When missing O atom near the interface of amorphous La2O3 with amorphous SiO2 (4.9 Å from interface 1 in a-La2O3, coordinated by 4 La) is calculated with HSE06 hybrid DFT (remark: one site in one model; the glass itself may hold the carrier; includes a wider rearrangement of the stack; not converged with the cell's size; this method missed its lab check; includes rebonding), the vertical trap level ET − EV(a-La2O3) for charge +1 → 0 is 4.82 eV, the lattice relaxation energy following the vertical +1 → 0 transition is 0.90 eV, the vertical trap level ET − EV(a-La2O3) for charge 0 → +1 is 3.12 eV, the lattice relaxation energy following the vertical 0 → +1 transition is 0.80 eV and the offset ΔQ of the potential energy minima in the configuration coordinate diagram, +1/0 is 7.5 amu^½ Å.